1. gaseous LaCp2(SiH3)⁻, doublet, anion of: bis(cyclopentadienyl)(silyl)lanthanum: ωB97X-D3(BJ) Hirshfeld charge on the La atom 0.22 e, Hirshfeld charge on each cyclopentadienyl ligand -0.38 e, Hirshfeld charge on the silyl ligand -0.45 e, Hirshfeld spin population on the La atom 0.79, Hirshfeld spin population on each cyclopentadienyl ligand 0.09, Hirshfeld spin population on the silyl ligand 0.02